DFT results

Ru(10-10) (clean surface), ordered monolayer of the carboxylic acid C13H26O2 (R-COOH → RCOO* + ½ H2, R = dodecyl), 3.49 molecules/nm², 2 per cell by optB88-vdW on rev-vdW-DF2 geometries (remark: not checked against measurements; noisy by about 0.05 eV) => substrate workfunction (WF) before SAM deposition 5.04 eV
amorphous form of InGaZnO<sub>4</sub>, Zn atom (neighbours O at 1.83, 1.86 and 1.91 Å; nearest metal Ga at 2.94 Å; 2.4 Å from the defect) at an O vacancy (charge +2; the missing O was bonded to 4 Zn; nearest metals Zn at 2.3 Å, Zn at 2.4 Å, Zn at 2.4 Å, Zn at 3.3 Å and Zn at 3.4 Å) by r2SCAN ΔSCF (remark: not checked against measurements; a learned potential made the glass; without the cell's charged background, about 0.2 eV higher per unit of positive charge) => ΔBE(Zn 2p) relative to the Zn mean in the defect-free film 0.47 eV
amorphous In-Ga-O with In:Ga = 2:1, O atom (bonded to 4 In; 3.98 Å from the defect) at an O vacancy (charge 0; the missing O was bonded to 4 In; nearest metals In at 1.8 Å, In at 1.9 Å, In at 2.4 Å, In at 2.5 Å and Ga at 3.5 Å) by LAK on r2SCAN geometries (remark: such values missed their lab check; a learned potential made the glass) => nuclear quadrupole coupling constant C_Q of ¹⁷O 2.18 MHz
α-germanium, vacancy paired with C at a substitutional site, lowest formation energy configuration for each q by HSE06 (remark: the spin is unsure) => relaxation volume ΔV<sub>rel</sub> of the 0 charge state -31.6 Å3, minimum dE_f/dε over defect orientations for biaxial tensile strain in the (001) plane, charge state 0 158 meV/%, max. slope of formation energy vs. (001) biaxial tensile strain across orientational variants of the defect, charge 0 242 meV/%, strain derivative of the defect formation energy for uniaxial stress along [110] (tensile strain positive), charge state 0, minimum over defect orientations 15 meV/%, maximum ∂E<sub>form</sub>/∂ε over orientations, uniaxial tension along [110] with lateral relaxation, charge state 0 222 meV/%